First-principles data

- SrAg$_2$Te$_2$ (I4/mmm): LDA bulk modulus K 57 GPa
- Sr2CuO3 (Immm): TM density of states within about 0.4 eV of the Fermi energy 0.127 states/eV per atom